{"formula": "Ta2O5 glass", "case": "reaction Ta-O + HBr → Ta-Br + H-O of one molecule with one Ta-O bond, bare site, one typical 1.9 Å bond, target Ta with 6 O neighbors, leaving O with 3 Ta neighbors, angles to the bond 125° and 140°", "xc": "r2SCAN+rVV10", "remark": "a learned potential made the glass", "Bader charge on the attacked Ta atom [e]": 2.97, "q_Bader(leaving O) [e]": -1.21}